First-principles data

gas-phase ion-pair formation e⁻ + AcOMe → CH3OCO⁺ + CH3⁻ + e⁻, parent molecule: methyl acetate; CCSD(T)//ωB97X-D3(BJ) (remark: not checked against measurements); thermochemical threshold at 0 K: 11.32 eV
clean W(110) surface, reaction HfCp(NMe2)3 → C11H22HfN3* + H* (by C-H scission; HfCp(NMe2)3 = (cyclopentadienyl)tris(dimethylamido)hafnium) at a full inhibitor layer of aniline (bound by aniline → C6H6N* + ½ H2; 2.0 per nm²), surface cell area 1.48 nm²; optB88-vdW//r2SCAN+rVV10 (remark: not checked against measurements); transition-state energy relative to the separated reactants: -0.43 eV; E$_{TS}$(inhibited) − E$_{TS}$(uninhibited), each at its best site: 2.09 eV; reaction energy before product desorption, relative to the separated reactants: -1.12 eV
free-standing (111) slab of polar orthorhombic (Pca21) HfO$_{2}$ with 5 cation layers, polar axis: c, cell area: 45 Å², adsorbed H$_{2}$O: 3 per face, H⁺ moved from positive to negative face: 1; r2SCAN+rVV10 (remark: not checked against measurements); cation interlayer distance d_1,2, counted from the positive polar face: 2.949 angstrom; cation interlayer distance d_2,3, counted from the positive polar face: 2.939 angstrom; cation interlayer distance d_3,4, counted from the positive polar face: 2.939 angstrom; cation interlayer distance d_4,5, counted from the positive polar face: 2.932 angstrom
isolated neutral Ni–Ru atom pair, lowest-lying state found, unrestricted orbitals; scalar-relativistic r2SCAN (remark: spin-contaminated, so the true ground state's may differ); N$_{α}$ − N$_{β}$ at R = 1 Å: 2; N$_{α}$ − N$_{β}$ at R = 1.1 Å: 2
amorphous indium gallium zinc oxide with an atomic ratio of In:Ga:Zn = 1:1:4, O atom (bonded to 1 Ga and 2 Zn; 3.11 Å from the defect) at interstitial H (charge -1; as a hydroxyl; nearest metals Zn at 2.2 Å, Zn at 2.4 Å, Zn at 2.4 Å, Ga at 2.6 Å and In at 2.9 Å); r²SCAN (remark: such values missed their lab check; a learned potential made the glass; it may ionize in a larger cell; metals trap two of the electrons, and in HSE06 such forms are almost never as stable as charge +1); ¹⁷O quadrupolar coupling constant C_Q: 3.97 MHz; quadrupolar asymmetry: 0.12
GaN(10$\bar{1}$0) surface without adsorbates, reaction SiH4(g) → SiH3* + H* (dissociative adsorption; SiH3 goes to the N atom and H to the Ga atom) at two top atoms that surface each other across a trough (bare Ga and bare N), 1.32 nm² supercell; RPBE//r2SCAN+rVV10 (remark: not checked against measurements); adsorption energy before reaction, E(adsorbed) − E(separated): 0.05 eV; reaction energy from separated reactants to product: -0.96 eV
amorphous indium gallium zinc oxide with an atomic ratio of In:Ga:Zn = 1:3:2, Zn atom (neighbours O at 1.91, 1.94, 1.96 and 2.32 Å; nearest metal Ga at 2.82 Å; 2.35 Å from the defect) at interstitial H (charge +1; as a hydroxyl; nearest metals Zn at 2.4 Å, Zn at 2.5 Å, Ga at 2.6 Å, Zn at 2.7 Å and In at 2.7 Å); HSE06 ΔSCF on r2SCAN geometries (remark: not checked against measurements; a learned potential made the glass; without the cell's charged background, about 0.2 eV higher per unit of positive charge); Zn 2p core-level binding energy shift relative to the Zn average in the defect-free film: 0.68 eV
bare Au(111) surface, ordered monolayer of the thiol C2H6S (R-SH → RS* + ½ H2, R = ethyl); rev-vdW-DF2 (remark: not checked against measurements; without the metal adatoms that real thiolates bind; without the herringbone reconstruction; a small difference, which magnifies errors); incremental reaction energy per added molecule (3.92 → 4.58 nm⁻², negative if exothermic): -0.8 eV; incremental reaction energy per added molecule (4.58 → 5.49 nm⁻², negative if exothermic): 0.2 eV
bare Cu(111), ordered monolayer of the carboxylic acid C7H5F9O2 (R-COOH → RCOO* + ½ H2, R = 1H,1H,2H,2H-perfluorohexyl), 3.04 molecules per nm², 1 per cell; optB88-vdW on rev-vdW-DF2 geometries (remark: not checked against measurements; noisy by about 0.05 eV); substrate work function before coating: 5.07 eV
OH⁻-mediated Si–N bond scission in the SiCN model cluster Si(CH$_{3}$)$_{2}$(NH$_{2}$)-NHSiH$_{3}$ in water, microsolvated by 3 extra waters, 1 mol/L etchant, associative route; ωB97M-V/C-PCM//B3LYP-D4 (remark: this method missed its lab check); G(reactant complex) − G(separated reactants) at 25 °C: 38.0 kJ/mol; relative Gibbs energy of TS1 (Si-O formation, 25 °C, separated reactants taken as zero): 74.9 kJ/mol; G$_{rel}$ of the intermediate (adduct, 25 °C, separated reactants as reference): 64.7 kJ/mol; Gibbs free energy ΔG at 25 °C of the second transition state, in which the Si–N bond breaks and H is transferred, referenced to infinitely separated reactants: 92.1 kJ/mol; relative free energy of the product complex (PC) at 25 °C, with the sum of the isolated reactants set to zero: -9.4 kJ/mol
gas-phase ion-pair formation e⁻ + AlH2(iBu) → AlH2⁻ + iBu⁺ (rearranged) + e⁻; ωB97M-V//ωB97X-D3(BJ) (remark: not checked against measurements); thermochemical threshold at 0 K: 8.64 eV
the gas-phase dissociative ionization e⁻ + AsOF2 → AsF2⁺ + O + 2 e⁻; B2GP-PLYP-D3(BJ)//ωB97X-D3(BJ) (remark: not checked against measurements); thermochemical threshold at 0 K: 12.23 eV
wurtzite GaN with 16.7% Sb on the cation sublattice, no applied stress, one SQS realization with cell contents Ga$_{40}$Sb$_{8}$N$_{48}$; r²SCAN (remark: the same calculation in r2SCAN+rVV10 missed its lab check; the gap is narrow, which makes responses unsure); electronic dielectric constant in the basal plane: 8.07; ε$_{∞}$ parallel to c: 8.97
sublimation 1/2 Zr2(C6H15NSi)2(NMe2)4(s) → ZrC10H27N3Si(g) (C6H15NSi has SMILES CC(C)(C)[Si](C)(C)[N-2]), molecular crystal, space group P21/c, Z = 2 in the primitive cell; rev-vdW-DF2 (remark: this method missed its lab check on differences between like compounds; probably too high, as the crystal has no thermal expansion or disorder; a very soft mode may overstate the entropy and pressure); entropy change on sublimation at 298 K and 1 bar: 238 J/(mol K)
SiO2 on the polar faces of 4H-SiC, C atom (bonded to 2 C at 1.41 Å with an angle of 141°; 2.6 Å from the defect's centre; 2.8 Å into the 4H-SiC from the interface at the Si face (0001) of 4H-SiC) at a C vacancy with 3 N in place of 3 Si beside it (charge +3; 3.7 Å into the 4H-SiC from the interface at the Si face (0001) of 4H-SiC) in a stack; HSE06 (remark: one small model of the interface; includes a wider rearrangement of the stack; atoms move off their sites); C IAO charge (ground state): 0.10 e
decomposition of CN* into C* and N* over Ru(0001) with a pre-existing adlayer of 3.9 CN/nm², supercell area of 1.02 nm²; harmonic transition-state theory on optB88-vdW//rev-vdW-DF2 (remark: the same calculation in rev-vdW-DF2 missed its lab check on clean surfaces' barriers); log10 k$_{fwd}$ (s⁻¹) at 200 °C: -4.3; log10 k$_{fwd}$ (s⁻¹) at 300 °C: -1.4; log10 k$_{fwd}$ (s⁻¹) at 400 °C: 0.6; log10 of the reverse reaction rate per site in s⁻¹ at unit coverages and 300 °C: -4.1
non-crystalline In-Ga oxide of metal composition In:Ga = 1:1, In atom (bonded to 6 O; 3.50 Å from the defect) at an O vacancy holding two H (charge +2; as one H on metal and a hydroxyl; the missing O was bonded to 1 In and 2 Ga; nearest metals Ga at 1.8 Å, Ga at 1.9 Å, In at 2.4 Å, Ga at 3.4 Å and In at 3.8 Å); LAK on r2SCAN geometries (remark: such values missed their lab check, which had only other elements; a learned potential made the glass); ¹¹⁵In quadrupolar coupling constant C_Q: 160 MHz
amorphous InGaZnO$_{4}$ with 6.9 OH groups/nm², C atom (bonded to 2 C and N) of intact adsorbed aniline, θ = 0.86 nm⁻²; PBEsol ΔSCF on r2SCAN+rVV10 geometries (remark: not checked against measurements; one small patch, and a learned potential made the glass; the surface is metastable, as it has a lower form); C 1s core-level shift (CLS) referenced to C bonded to N and 2 C atoms in gas-phase PhNH2: -0.38 eV
Si$_{3}$N$_{4}$(0001) (β phase, NH$_{2}$: 6.0 nm⁻², NH: 6.0 nm⁻²), N atom (in C4H14N3Ti; bonded to 2 C and Ti; accepting an H bond from N; one of 2 alike) of the adsorbed product of the step N-Ti(NMe2)3* + NH3 → N-Ti(NH2)(NMe2)2* + HNMe2 (earlier: Ti(NMe2)4 binds at N-H and loses NMe2 as HNMe2), θ = 0.67 nm⁻²; r2SCAN+rVV10 (remark: the product may have lower forms); N–C bond length: 1.45 angstrom; N–Ti bond length: 1.92 angstrom; accepted H-bond length (H···acceptor, N donor): 2.37 angstrom; height h above the top non-H atom of the adsorbate-free slab: 2.5 angstrom
TiSi$_{2}$ in Fddd, #70, (0 0 1) slab, C54 structure, axes b < a < c, 17.0 Å slab, relaxed in the 1×1 cell, cut between atomic planes 2.13 Å apart, with Ti and Si outermost on both sides, for the Ti atom 2.09 Å below the outermost atom; r²SCAN; outward relaxation relative to the bulk-terminated position: 0.03 angstrom; lateral atomic relaxation from the bulk-truncated position: 0.00 angstrom; Bader effective charge Q: 1.22 e; closest Ti-Si contact: 2.558 angstrom
cleavage of the InCl$_{2}$–H$_{2}$O bond in gas-phase InCl$_{2}$(OH$_{2}$); CCSD(T)//ωB97X-D3(BJ) (remark: not checked against measurements); D_0: 0.61 eV
Si$_{2}$N$_{2}$O/Si(001), N atom (bonded to 2 Si at 1.63 to 1.64 Å with an angle of 153°; 0.0 Å from the defect's centre; 4.5 Å into the amorphous Si2N2O from the interface) at an N dangling bond (backed by two Si) (charge -1; 4.5 Å into the amorphous Si2N2O from the interface) in a stack; r2SCAN ΔSCF on HSE06 geometries (remark: atoms' shifts narrowly missed their lab check; one small model of the interface); ΔBE(N 1s) vs. the interior mean of defect-free amorphous Si$_{2}$N$_{2}$O: -2.65 eV
gaseous MoO2(OH)2⁻, doublet, anion of: dihydroxodioxomolybdenum; ωB97X-D3(BJ); zero-point energy: 0.893 eV; lowest harmonic vibrational frequency: 181 cm^-1; highest harmonic frequency: 3905 cm^-1
hydroxylated monoclinic ZrO2(-111), with 4.5 bridging OH per nm², etch step HCl(g) → Cl (on 1 Zr) + H (on 1 O) (HCl splitting its H-Cl bond, starting over Zr and O), cell area 1.33 nm²; HSE06-D3(BJ)//r2SCAN+rVV10 (remark: not checked against measurements); product energy relative to the separated reactants: -1.68 eV
gaseous iodoethane (EtI), I atom (bonded to C), isolated molecule; RPBE ΔSCF on r2SCAN+rVV10 geometries; I 3d5/2 BE (vs. E$_{vac}$, one-point calibration to experiment): 626.35 eV; I 3d5/2 binding energy minus that of I bonded to H in gaseous HI: -1.21 eV
the reaction CH2CH* → CH2C* + H* on Al-terminated Al3Ti(110); rev-vdW-DF2; C-H bond length in the transition state (breaking bond): 1.73 angstrom; magnitude of the TS imaginary frequency with the slab atoms held fixed: 378 cm^-1; total net Bader charge of the adsorbed species in the TS geometry: -2.22 e; zero-point energy correction to the forward activation energy: -0.15 eV
Ni$_{3}$Si in Pm$\bar{3}$m, #221; LAK (remark: not checked against measurements); areal ballistic conductance for transport normal to the (001) plane: 0.313 ×10¹⁵ S/m²; areal ballistic conductance for transport normal to the (110) plane: 0.348 ×10¹⁵ S/m²; areal ballistic conductance for transport normal to the (111) plane: 0.351 ×10¹⁵ S/m²; mean ballistic G/A, averaged over all planes: 0.342 ×10¹⁵ S/m²
amorphous indium gallium zinc oxide with an atomic ratio of In:Ga:Zn = 2:1:1, O atom (bonded to 2 In and 1 Ga; 2.52 Å from the defect) at an O vacancy holding one H (charge +1; as H on metal; the missing O was bonded to 2 Ga and 1 Zn; nearest metals Ga at 1.8 Å, Zn at 1.9 Å, Ga at 2.6 Å, Ga at 2.7 Å and Ga at 3.7 Å); r²SCAN (remark: such values missed their lab check; a learned potential made the glass); ¹⁷O quadrupolar coupling constant C_Q: 5.35 MHz; quadrupolar asymmetry: 0.62
three-coordinated Si defect (2 × Si, 1 × O neighbors) near the interface of Si(001) with HfO$_{2}$, 0.6 Å into the Si from interface 2, the lower (001) face of Si against HfO2, total charge +1, reaction: Si-H + H on an anion → bare Si + H2; HSE06 (remark: one path at one site in one model; the reactants have a lower arrangement; this method missed its lab check); forward energy barrier: 1.60 eV; E$_{FS}$ − E$_{IS}$: 1.52 eV
unsupported (110) thin film of fluorite-structured CeO$_{2}$ (Fm-3m) with 8 cation layers, H$_{2}$O adsorbed on both faces, 6 per 42 Å² on each; r2SCAN+rVV10 (remark: not checked against measurements; some molecules are loosely bound and turn easily; sensitive to the arrangement of H); unsigned vacuum potential jump ΔV$_{vac}$ between opposite faces: 0.00 eV; IP − IP_bare (each from the bulk valence band edge and averaged over both faces): 1.53 eV
gas-phase dipolar dissociation e⁻ + CF$_{3}$SF$_{5}$ → SF$_{4}$CF$_{3}$⁺ (ion–neutral complex) + F⁻ + e⁻, parent molecule: trifluoromethylsulfur pentafluoride; r2SCAN-D4//ωB97X-D3(BJ) (remark: not checked against measurements); thermochemical threshold at 0 K: 7.99 eV
ZrHfO$_{4}$ in Pc, #7, complex of Al substituting for Hf and interstitial H (Al$_\text{Hf}$–H$_\text{i}$), polar orthorhombic phase, Hf and Zr in alternate (001) planes, charge 0, C1 symmetry, atom: the defect's Al, with 6 O and 1 H as neighbours; r²SCAN; on-site IFC along the stiffest principal axis (rest of the lattice fixed): 18.3 eV/Å²; second-largest eigenvalue of the single-atom Hessian (all other atoms frozen): 14.0 eV/Å²; minimum principal value of the onsite force-constant tensor Φ$_{ii}$ (all other atoms clamped): 12.5 eV/Å²